DFT results

[transition-state theory on r²SCAN+rVV10 (no better than guessing on published processes)] bare W(110) vs. a-SiO2 (4.1 OH/nm²), initial uptake of Hf(NO3)4 with no inhibitor, precursor at 10 Pa (remark: this method missed its lab check on sticking probabilities; first steps on ideal surfaces, not a film's selectivity; one patch of a glass that a learned potential made; the limits are for a further step that takes 1 s or no time; the slab has a lower form; this approach missed its lab check on selectivity; uptake on W(110) may be too high): lower limit of log10 of the uptake rate on W(110) over that on SiO2 (150 °C) = 0.0, upper limit of log10 of the uptake rate on W(110) over that on SiO2 (150 °C) = 1.8